With TASK, we obtain for Sc2V2AsP3O16 (Cm) (spins alternating (001) planes) a maximum spin magnetic moment on a single atom of 1.988 Bohr magnetons.